When Hg3S2Se (space group No. 156) is calculated with MACE-MPA-0 (machine-learned potential), the GH is 13.72 GPa, the Hill Young's modulus EH is 37.31 GPa, the c11 is 63.02 GPa, the c12 is 37.96 GPa, the c13 is 30.15 GPa and the c33 is 77.71 GPa.